Task: estimate the r2SCAN+rVV10 result for Hf2O (space group P-31m).
Answer: compression modulus 189 GPa

Q: What does r2SCAN meta-GGA give for tetragonal Cu2GaAlTe4 (space group I-4, tetragonal)?
A: The compression modulus is 55 GPa.

Task: estimate the r2SCAN meta-GGA result for Al2GeTe (space group I-42d).
Answer: compression modulus 56 GPa

Q: What does r2SCAN meta-GGA give for Sc2Ta3Ge4 (space group P21/c)?
A: The compression modulus is 155 GPa.

Q: What does r2SCAN meta-GGA give for cubic IrHgIn3 (space group Pm-3m, cubic)?
A: The compression modulus is 67 GPa.

Task: estimate the r2SCAN+rVV10 result for hexagonal CsYbS2 (space group P6_3/mmc, hexagonal).
Answer: compression modulus 45 GPa

Task: estimate the r2SCAN meta-GGA result for hexagonal Zr5AuSb3 (space group P6_3/mcm, hexagonal).
Answer: compression modulus 124 GPa

Q: What does r2SCAN+D4 give for monoclinic HgC4N2H14Br4 (space group P2_1/c, monoclinic)?
A: The compression modulus is 18 GPa.

Q: What does r2SCAN+rVV10 give for hexagonal Zr10Sn3Sb3 (space group P-62m, hexagonal)?
A: The compression modulus is 112 GPa.

Task: estimate the r2SCAN+U result for monoclinic CoSn(PO4)2 (space group P2_1/m, monoclinic).
Answer: compression modulus 51 GPa

Task: estimate the r2SCAN meta-GGA result for orthorhombic ordered In0.5Al0.5N (space group Pna2_1, orthorhombic).
Answer: compression modulus 174 GPa

Q: What does r2SCAN+rVV10 give for orthorhombic BaPdGe2 (space group Cmcm, orthorhombic)?
A: The compression modulus is 71 GPa.